Calculated properties

According to r²SCAN+rVV10 with HSE06 band edges, a niobium antisite on the silver site (Nb_Ag) in Ag3NbS4 (P-43m, no. 215) has a transition level above valence band (+1/0) of 0.91 eV, a transition level below conduction band (+1/0) of 1.65 eV, a transition level above valence band (0/-1) of 2.15 eV and a transition level below conduction band (0/-1) of 0.41 eV.
At the r²SCAN with HSE06 band edges level, substitutional chlorine on the oxygen site (Cl_O) in Al2Si2O7 (C2/c, no. 15) (8f lattice site located at 0.21, 0.42, 0.11) shows a transition level above valence band (+1/-1) of 5.53 eV and a transition level below conduction band (+1/-1) of 1.65 eV.
At the r²SCAN with HSE06 band edges level, the calcium vacancy (V_Ca) in CaMgB14 (Imma, no. 74) shows a transition level above valence band (+1/0) of 0.40 eV, a transition level below conduction band (+1/0) of 1.37 eV, a transition level above valence band (0/-1) of 0.72 eV, a transition level below conduction band (0/-1) of 1.05 eV, a transition level above valence band (-1/-2) of 1.29 eV and a transition level below conduction band (-1/-2) of 0.48 eV.
At the HSE06 level, Mg on In's site next to Ti on In's site in bixbyite In2O3 (Ia-3) (remark: the host may rearrange around Mg_In–Ti_In(+2)) shows a transition level above valence band (+2/+1) of 0.20 eV and a transition level below conduction band (+2/+1) of 2.40 eV.
At the HSE06 level, substitutional manganese on the zirconium site (Mn_Zr) in ordered Zr0.75Ti0.25O2 (I-42m, no. 121) (Wyckoff position 4d (0, 0.5, 0.25)) shows a transition level above valence band (+2/+1) of 0.30 eV, a transition level below conduction band (+2/+1) of 4.83 eV, a transition level above valence band (+1/0) of 0.98 eV, a transition level below conduction band (+1/0) of 4.15 eV, a transition level above valence band (0/-1) of 1.79 eV and a transition level below conduction band (0/-1) of 3.34 eV.
According to DD-RSH-CAM, the tellurium vacancy (V_Te) in In2Te2Se (Cc, no. 9) (Wyckoff site 4a, x = 0.15, y = 0.28, z = 0.9) (remark: further charges may be stable) has a transition level above valence band (+2/0) of 0.63 eV, a transition level below conduction band (+2/0) of 1.31 eV, a transition level above valence band (0/-2) of 1.41 eV and a transition level below conduction band (0/-2) of 0.53 eV.
According to r²SCAN+rVV10 with HSE06 band edges, substitutional phosphorus on the arsenic site (P_As) in Ca4As3 (Pbam, no. 55) (8i site at (0.16, 0.18, 0.23)) (remark: further charges may be stable) has a transition level above valence band (+2/0) of 0.15 eV and a transition level below conduction band (+2/0) of 0.97 eV.
At the HSE06 level, the fluorine vacancy (V_F) in Ca7NbSi4O17F (Pc, no. 7) shows a transition level above valence band (+1/0) of 4.60 eV and a transition level below conduction band (+1/0) of 0.99 eV.
According to HSE06, substitutional oxygen on the phosphorus site (O_P) in Zn2Si2AsP3 (C2, no. 5) (4c position, (x, y, z) = (0.25, 0.76, 0.27)) has a transition level above valence band (+1/-1) of 1.49 eV and a transition level below conduction band (+1/-1) of 0.40 eV.
According to r²SCAN with HSE06 band edges, the fluorine vacancy (V_F) in YOF (P2_1/c, no. 14) (remark: further charges may be stable) has a transition level above valence band (+1/0) of 4.30 eV, a transition level below conduction band (+1/0) of 2.36 eV, a transition level above valence band (0/-1) of 5.40 eV and a transition level below conduction band (0/-1) of 1.26 eV.
At the r²SCAN with HSE06 band edges level, an interstitial nitrogen atom (N_i) in monoclinic Ga2O3 (remark: further charges may be stable) shows a transition level above valence band (+3/+2) of 1.49 eV, a transition level below conduction band (+3/+2) of 2.69 eV, a transition level above valence band (+2/+1) of 1.61 eV, a transition level below conduction band (+2/+1) of 2.57 eV, a transition level above valence band (+1/0) of 2.13 eV and a transition level below conduction band (+1/0) of 2.05 eV.
According to HSE06, substitutional oxygen on the phosphorus site (O_P) in MgSiAsP (Cc, no. 9) has a transition level above valence band (+1/0) of 1.10 eV, a transition level below conduction band (+1/0) of 0.77 eV, a transition level above valence band (0/-1) of 1.35 eV and a transition level below conduction band (0/-1) of 0.51 eV.
At the HSE06 level, a zirconium antisite on the copper site (Zr_Cu) in CuInZrSe3 (Cmcm, no. 63) (remark: further charges may be stable) shows a transition level above valence band (+3/+2) of 0.56 eV, a transition level below conduction band (+3/+2) of 0.23 eV, a transition level above valence band (+2/+1) of 0.67 eV, a transition level below conduction band (+2/+1) of 0.12 eV, a transition level above valence band (+1/0) of 0.79 eV and a transition level below conduction band (+1/0) of 0.00 eV.
At the r²SCAN+rVV10 with HSE06 band edges level, substitutional oxygen on the arsenic site (O_As) in MgIn2SnAs4 (I-42m, no. 121) shows a transition level above valence band (+1/-1) of 0.68 eV and a transition level below conduction band (+1/-1) of 0.24 eV.
According to PBE0, the oxygen vacancy (V_O) in monoclinic HfO2 has a transition level above valence band (+2/+1) of 4.01 eV, a transition level above valence band (+1/0) of 4.40 eV, a transition level above valence band (0/-1) of 5.72 eV and a transition level above valence band (-1/-2) of 6.05 eV.
At the DD-RSH-CAM level, substitutional carbon on the arsenic site (C_As) in Cd2Ge2As3P (C2, no. 5) (4c position, (x, y, z) = (0.25, 0.26, 0.72)) shows a transition level above valence band (0/-1) of 0.02 eV and a transition level below conduction band (0/-1) of 0.87 eV.
According to r²SCAN with HSE06 band edges, substitutional magnesium on the yttrium site (Mg_Y) in Y3CuSiS7 (P6_3, no. 173) (remark: further charges may be stable) has a transition level above valence band (0/-1) of 0.58 eV and a transition level below conduction band (0/-1) of 2.17 eV.
According to HSE06, an interstitial hydrogen atom (H_i) in ordered In0.25Ga0.75N (Cm, no. 8) has a transition level above valence band (+1/0) of 2.16 eV and a transition level below conduction band (+1/0) of 0.02 eV.
According to HSE06, the phosphorus-vacancy pair (P_N–V_N) in wurtzite GaN has a transition level above valence band (+3/+1) of 0.42 eV, a transition level below conduction band (+3/+1) of 2.77 eV, a transition level above valence band (+1/0) of 2.71 eV, a transition level below conduction band (+1/0) of 0.49 eV, a transition level above valence band (0/-1) of 2.84 eV and a transition level below conduction band (0/-1) of 0.36 eV.
According to r²SCAN with HSE06 band edges, substitutional magnesium on the aluminum site (Mg_Al) in Al2MoO6 (P4_2/mnm, no. 136) (remark: further charges may be stable) has a transition level above valence band (0/-1) of 0.46 eV and a transition level below conduction band (0/-1) of 1.75 eV.
According to DD-RSH-CAM, the selenium vacancy (V_Se) in In2SeS2 (P-3m1, no. 164) (remark: further charges may be stable; By its imaginary polar vibration the perfect crystal would distort at 0 K, and these numbers are for the undistorted form) has a transition level above valence band (+2/+1) of 1.30 eV, a transition level below conduction band (+2/+1) of 0.00 eV, a transition level above valence band (+1/0) of 1.30 eV and a transition level below conduction band (+1/0) of 0.00 eV.
At the DD-RSH-CAM level, an antimony antisite on the palladium site (Sb_Pd) in LaPdSbO6 (P312, no. 149) (remark: further charges may be stable) shows a transition level above valence band (+1/0) of 3.29 eV and a transition level below conduction band (+1/0) of 1.59 eV.
According to r²SCAN with HSE06 band edges, Mg on Al's site in LiAlGe (F-43m) has a transition level above valence band (0/-1) of 0.02 eV and a transition level below conduction band (0/-1) of 0.40 eV.
According to r²SCAN with HSE06 band edges, substitutional selenium on the bromine site (Se_Br) in TbBi2O4Br (P4/mmm, no. 123) (remark: further charges may be stable; 4f levels left out) has a transition level above valence band (0/-1) of 1.08 eV and a transition level below conduction band (0/-1) of 1.19 eV.
According to r²SCAN with HSE06 band edges, a sulfur antisite on the zinc site (S_Zn) in Zn3BeS4 (I-42m, no. 121) (Wyckoff position 4d (0, 0.5, 0.25)) has a transition level above valence band (+2/+1) of 0.13 eV, a transition level below conduction band (+2/+1) of 3.87 eV, a transition level above valence band (+1/0) of 0.89 eV, a transition level below conduction band (+1/0) of 3.11 eV, a transition level above valence band (0/-1) of 2.16 eV and a transition level below conduction band (0/-1) of 1.84 eV.
According to r²SCAN with HSE06 band edges, Sb on Sn's site in SrCaSn (Pnma) has a transition level above valence band (+1/0) of 0.66 eV and a transition level below conduction band (+1/0) of 0.01 eV.
At the DD-RSH-CAM level, the nitrogen vacancy (V_N) in SrBe2N2 (I4/mcm, no. 140) (remark: further charges may be stable) shows a transition level above valence band (+3/+2) of 0.92 eV, a transition level below conduction band (+3/+2) of 2.92 eV, a transition level above valence band (+2/+1) of 1.54 eV, a transition level below conduction band (+2/+1) of 2.30 eV, a transition level above valence band (+1/0) of 3.80 eV and a transition level below conduction band (+1/0) of 0.04 eV.
According to HSE06, K on Cs's site in CsOH (Pnma) has a transition level above valence band (0/-1) of 5.16 eV and a transition level below conduction band (0/-1) of 0.26 eV.
According to HSE06, substitutional fluorine on the oxygen site (F_O) in α-NdB3O6 (8f lattice site located at 0.2, 0.41, 0.5) (remark: 4f levels left out) has a transition level above valence band (+1/-1) of 5.04 eV and a transition level below conduction band (+1/-1) of 2.35 eV.
At the r²SCAN with HSE06 band edges level, substitutional silicon on the nitrogen site (Si_N) in Sr3Co(CN)3 (P6_3/m, no. 176) (remark: further charges may be stable) shows a transition level above valence band (0/-1) of 0.81 eV and a transition level below conduction band (0/-1) of 0.88 eV.
At the r²SCAN+rVV10 with HSE06 band edges level, interstitial hydrogen (H_i) in C3H3InO6 (P6_3, no. 173) shows a transition level above valence band (+1/-1) of 3.88 eV and a transition level below conduction band (+1/-1) of 2.93 eV.
According to HSE06, substitutional magnesium on the yttrium site (Mg_Y) in YBiO4 (P2/c, no. 13) (remark: further charges may be stable) has a transition level above valence band (+3/-1) of 1.08 eV and a transition level below conduction band (+3/-1) of 1.08 eV.